First-principles data

| Formula | Space group | Theory | Calculated min. direct gap [eV] |
|---|---|---|---|
| In2SeS | R3m | r²SCAN+D3(BJ) | 1.012 |